When trigonal HfTe$_{2}$ in P$\bar{3}$m1, no. 164 is calculated with vdW-DF-cx, the mean atomic volume is 30 Å³/atom.

We ran PBE+D3(BJ) on matlockite-type SrFBr in P4/nmm, no. 129 (-1% uniaxial strain parallel to [110]) (remark: doubtful) and found that its harmonic mean of the directional hole effective masses is 1.220 m0.

We ran SevenNet-0 (machine-learned potential) on a sheet of SnSSe and found that its average in-plane Young's modulus of the sheet is 39.25 N/m.

We ran PBEsol on monoclinic NbWSi$_{4}$ in P2$_{1}$/m, no. 11 ((001) in-plane biaxial strain of +2.4%, no out-of-plane cell relaxation) and found that its electronic DOS in a window of about ±0.4 eV centered on the Fermi energy is 0.272 states/eV per atom, its strain energy is 25.41 meV atom⁻¹ and its average in-plane stress (tensile positive) is 11.70 GPa.

When tetragonal SnZn$_{3}$Se$_{4}$ in P4/mmm, no. 123 is calculated with LAK (remark: doubtful), the electronic DOS in a window of about ±0.2 eV centered on the Fermi energy is 0.166 states/eV per atom.

When tetragonal HfTaN$_{2}$ in P4/nmm, no. 129 is calculated with PBE, the electronic DOS in a window of about ±0.2 eV centered on the Fermi energy is 0.360 states/eV per atom.

We ran vdW-DF2 on orthorhombic RuFe in Cmmm, no. 65 and found that its electronic DOS in a window of about ±0.2 eV centered on the Fermi energy is 1.273 states/eV per atom, its avg. Fermi velocity v$_{F}$ is 3.959 10⁵ m/s, its spin polarization around the Fermi energy is 0.62 % and its largest on-site spin moment is 2.518 μB.

We ran LAK on orthorhombic MoCoB in Pnma, no. 62 (ε$_{biax}$ = -0.5% in the (010) plane) and found that its electronic DOS in a window of about ±0.4 eV centered on the Fermi energy is 0.460 states/eV per atom.